DFT results

formula & case & functional & remark & free-surface segregation energy from a substitutional site in bulk Cu (negative if bound) (solute on the Cu fracture surface) [eV] \\
\hline
F segregant at the N-terminated Cu(111)/WC-type TaN(0001) coincidence interface & one solute atom per 0.66 nm², matched at 4:3 surface cells, rotated by 30°, TaN strained by -0.6% and -0.6% & r²SCAN & not checked against measurements; an idealized interface, with no sites tried inside the TaN; the fracture surfaces are metastable; the host has moments that may be an artifact & -2.43 \\